Simulation summary

| Compound | Case | Theory | Remark | Result |
|---|---|---|---|---|
| C dangling bond (backed by three Si, a C adatom on the hollow site) near the interface of SiO2 on the polar faces of 4H-SiC (model 3) | 0.4 Å into the amorphous SiO2 from interface 1, the Si face (0001) of 4H-SiC against SiO2 | TASK | one site in one model; one charge is only metastable; the same calculation in HSE06 missed its lab check | position of the +1/0 charge transition level relative to the valence-band maximum of 4H-SiC -0.20 eV |
| gas-phase dissociative electron attachment e⁻ + AlH2(OSiMe3) → AlH(OSiMe3) + H⁻ | - | PBE0-D3(BJ)//ωB97X-D3(BJ) | not checked against measurements | thermochemical reaction threshold ΔE(0 K) 2.78 eV |